Calculated properties

1. BiF4K in P21: PBE0 magnetic moment 0.00 μB/atom
2. Cr4O9Sr5 in I-4m2: r²SCAN magnetic moment 0.00 μB/atom
3. UMo7 in Im-3m: PBE magnetic moment 0.00 μB/atom
4. AgAlO2 in P63/mmc: r²SCAN magnetic moment 0.00 μB/atom